Formula; Space group; Functional; λ (r2SCAN, 0.05 holes/atom); Logarithmic average frequency of the Eliashberg function α²F(ω) from r2SCAN with 0.05 doped holes per atom [meV]; r2SCAN superconducting transition temperature from anisotropic theory with 0.05 holes per atom [K]; Superconducting Tc at 0.05 holes/atom (r2SCAN) [K]
InSiS; R-3m; r2SCAN meta-GGA; 0.399; 15.3; 0.6; 0.6
HgAu2GeTe3Se; Cm; r2SCAN meta-GGA; 0.391; 4.3; 0.2; 0.1